Simulation summary

Within GGA-PBEsol, the point defect Se_{Ga} (q = 0) in monoclinic Y4GaTeSe2 (P2/m, No. 10) (32 atoms per supercell) is found to have a density of states within about 0.4 eV of the Fermi level of 0.397 states/eV per atom. MnBr2 (P63mc) was studied in PBEsol+SOC, where its magnetic moment equals 1.67 μB/atom. Within r2SCAN+SOC, the orthorhombic Sc3Se2S (001) surface (Immm, No. 71) (5.7 Å thick) is found to have a surface energy of 0.79 J/m2. Within GGA-PBEsol, CrFe4Rh (F-43m) (remark: doubtful) is found to have a density of states within about 0.4 eV of the Fermi level of 0.968 states/eV per atom, a spin polarisation near the Fermi level of 10.67 % and a largest spin moment on one atom of 2.178 μB. Within SG4, tetragonal ordered Cs0.5Rb0.5HCl2 (I422, No. 97) is found to have a calculated band gap of 5.46 eV. Within GGA-PBEsol, orthorhombic ZrFe4SiGe (Cmmm, No. 65) is found to have a magnetic moment of 0.48 μB/atom. Within HSE, the point defect Si_{Sn} (5-fold site) in tetragonal Ba2Pd4AuSn3 (P-4m2, No. 115) (dopant: Si, 8.33%) is found to have a density of states within about 0.4 eV of the Fermi level of 0.417 states/eV per atom. the cubic CaLaZnIn (110) surface (F-43m, No. 216) (10.7 Å thick) was studied in HISS, where its calculated band gap equals 0.00 eV.